First-principles data

Crystal, Symmetry, Functional, Remark, Result
LaPdSb, F-43m, r²SCAN, without LO-TO splitting, highest optical phonon frequency at Γ 143 cm⁻¹
orthorhombic BaCu, Cmcm, PBEsol, -, ρ 5.346 g/cc; average nearest-neighbor distance 2.836 Å; a 4.402 Å; b 12.90 Å; c 4.394 Å; average distance from the Cu site to its 2 nearest neighbors 2.483 Å